DFT results

According to rVV10, a substitutional Sc impurity at the Hf site in monoclinic HfS<sub>3</sub> (space group P2<sub>1</sub>/m, No. 11) (1 in 8) has a substitution energy of 0.65 eV.
At the rev-vdW-DF2 level, rhombohedral Zr<sub>3</sub>S<sub>5</sub>Te (space group R3, No. 146) shows a hole mass (harmonic mean over directions) of 0.394 m_e.
According to DFT-r2SCAN, a neutral Zr vacancy (4-fold site) in trigonal Bi<sub>2</sub>SnZr<sub>6</sub> (space group P31m, No. 157) (27-atom cell) has a mean outward shift of the defect site's first shell of neighbours of -0.429 Å and a largest shift of a host atom of 0.731 Å.
According to r2SCAN+SOC, Sn substituting for Ge in Zr4NiGe (space group I422) (1 in 4) has a density of states within about 0.4 eV of the Fermi level of 1.083 states/eV per atom.
According to DFT-r2SCAN, tetragonal Cu<sub>4</sub>CaAs<sub>2</sub> (space group P4<sub>2</sub>/mnm, No. 136) has a density of states within about 0.4 eV of the Fermi level of 0.202 states/eV per atom.
At the DFT-PBEsol level, the (010) surface plane of orthorhombic MoW<sub>2</sub>Ta<sub>3</sub> (space group Cmmm, No. 65) (13.6 Å film) shows a density of states within about 0.2 eV of the Fermi level of 0.811 states/eV per atom.
At the DFT-HSE06 level, tetragonal Cd<sub>5</sub>Se<sub>4</sub>Te (space group I-4, No. 82) shows a lattice constant a of 9.842 Å, a lattice constant c of 6.229 Å, a density of 5.535 g/cm³, a mean distance to the nearest neighbour of 2.678 Å and a shortest distance between two atoms of 2.661 Å.
According to DFT-r2SCAN, cubic NiGe<sub>2</sub> (space group Fm-3m, No. 225) has a lattice constant a of 5.679 Å.
According to BEEF-vdW, Al substituting for Sn (next to 3 S and 3 Se) in Sn3PtS4Se4 (space group Pm) (1 in 6) (remark: doubtful: it relaxed to a cell whose proportions differ from the given one's by over 8%) has a calculated widest gap near the Fermi level of 0.407 eV and a calculated gap between filled and empty levels of 0.000 eV.
According to optB88-vdW, a substitutional vanadium impurity at the Si site in tetragonal Ta<sub>2</sub>Si (space group I4/mcm, No. 140) (1 in 8) (remark: doubtful: it includes the strain energy of another functional's geometry) has a substitution energy of 1.69 eV.
According to EV93, a substitutional Bi impurity at the Sb site (5-fold site) in tetragonal Pd<sub>4</sub>MgSr<sub>2</sub>Sb<sub>3</sub> (space group P-4m2, No. 115) (16.7% Bi) has a density of states within about 0.4 eV of the Fermi level of 0.436 states/eV per atom.
According to SCAN, the (001) surface plane of orthorhombic Al<sub>2</sub>GeO<sub>5</sub> (space group Cmcm, No. 63) (4.7 Å film) has an electron affinity of 2.90 eV.